First-principles data

crystal & space group & functional & remark & bulk modulus K [GPa] \\
\hline
Hf3 Mg1 Zn1 Zr1 & I4/mmm & PET-OMat-S (machine-learned potential) & - & 70 \\
Hg2 Te3 Zn1 & I-4m2 & SOGGA & - & 46 \\
Al1 Ni1 P1 & F-43m & DFT-HSE06 & - & 154 \\
O6 Se1 Sr2 Zn1 & Fm-3m & MACE-MPA-0+D3(BJ) (machine-learned potential) & - & 138 \\
Cd1 S1 Se2 Te3 Zn5 & Cm & Stillinger-Weber (force field) & - & 72 \\
Ag1 Cu1 Si1 Te4 Zn1 & I-4 & PET-MAD-S 1.6 (machine-learned potential) & - & 50 \\
Sb2 Sn1 Ti6 & P-62m & DFT-PBEsol & - & 122 \\
O1 Se1 Zr1 & P4/nmm & PET-OMAD-S (machine-learned potential) & - & 155 \\
S3 Se7 Sn1 W4 & P3m1 & rVV10 & - & 44 \\
As2 Be1 Sr2 & Cmc2_1 & PET-OMat-S (machine-learned potential) & - & 40 \\
Pb1 Te2 Zn1 & P3m1 & DFT (LDA) & - & 27 \\
As5 Ga6 Sb1 & P3m1 & GFN1-xTB (tight binding) & - & 56 \\
Hf3 O8 Sr2 & C2/m & DFT-PBEsol & - & 117 \\
InGa3Sb4 & I-42m & DFT (LDA) & - & 53 \\
Al2 C2 Hf1 V3 & P3m1 & PET-OMat-S (machine-learned potential) & - & 145 \\
Ge1 Mo1 Pd1 & P-62m & MACE-MPA-0 (machine-learned potential) & doubtful: it relaxed to a cell whose proportions differ from the given one's by over 8% & 200 \\
Nb2 Si2 Ti1 & P4/mbm & PET-MAD-S 1.6 (machine-learned potential) & - & 159 \\
Pt1 Sr2 Zn1 & R3m & MACE-MPA-0 (machine-learned potential) & - & 23 \\
Mo8 Nb1 Ta1 & P-1 & DFT-PBEsol & - & 264 \\
PtNiTe4 & C2/m & optB88-vdW & - & 48 \\
Co1 Ga1 Re2 & F-43m & DFT-PBEsol & - & 277 \\
Al3 In1 P3 Sb1 & Pmm2 & PET-MAD-S 1.6 (machine-learned potential) & - & 67 \\
Al1 Ga3 N2 Sb2 & R3m & DFT-PBEsol & - & 58 \\
CaCd2In & Fm-3m & DFT-PBEsol & - & 45 \\
Mn2 Sc1 Si2 & I4/mmm & MACE-MPA-0 (machine-learned potential) & - & 114 \\
Na2 Rb1 Se4 Ta1 & I-42m & PET-OMat-S (machine-learned potential) & - & 17 \\
Ga1 Ir1 La1 N1 & P4/nmm & DFT-HSE06 & - & 140 \\
Al2 Ir2 Ni1 Zn1 Zr3 & Amm2 & MACE-MPA-0 (machine-learned potential) & - & 141 \\
Fe1 Ga1 Rh1 Zr1 & F-43m & MACE-MPA-0 (machine-learned potential) & - & 162 \\
Ca1 Sb1 Sc1 & P4/nmm & DFT-HSE06 & - & 52 \\
Ga1 P1 Zr2 & R-3m & PET-MAD-S 1.6 (machine-learned potential) & - & 113 \\
At3 K1 Rb2 & P-3m1 & DFT-PBEsol & - & 10 \\